Crystal; Space group; Functional; Result
W2Au; #12; LDA; density of states within about 0.2 eV of the Fermi energy 0.705 states/eV per atom
InAlCl6; #5; rev-vdW-DF2; average volume per atom 24.3 Å³/atom